DFT (r2SCAN) run on orthorhombic Cr₃B₄ [Immm] finished: G-modulus = 195 GPa, modulus of elasticity in tension = 449 GPa, Poisson's ratio = 0.15, crystal density = 5.77 g/cm3, bulk modulus = 205 GPa, universal anisotropy index (5G_V/GR + KV/KR − 6) = 0.59 [lab value: density 5.8 g/cm³ (orthorhombic, D7b type, calculated from lattice constants)]